The initial uptake of bis(tert-butylimido)bis(dimethylamido)molybdenum after the inhibitor bis(dimethylamino)dimethylsilane (100 Pa; a layer with a one-molecule gap in each cell wherever it stays) on bare TiN(100) versus amorphous SiO2 with 4.1 OH per nm² (precursor at 10 Pa) was studied in transition-state theory on r2SCAN+rVV10 (no better than guessing on published processes) (remark: this method missed its lab check on sticking probabilities; first steps on ideal surfaces, not a film's selectivity; one patch of a glass that a learned potential made; the slab has a lower form; this approach missed its lab check on selectivity; uptake on SiO2 is rough; uptake on TiN(100) may be too high), where its lg of the uptake rate on TiN(100) relative to that on SiO2, at 150 °C equals 6.8, its lg of the uptake rate on TiN(100) relative to that on SiO2, at 250 °C equals 7.8 and its lg of the uptake rate on TiN(100) relative to that on SiO2, at 350 °C equals 8.5.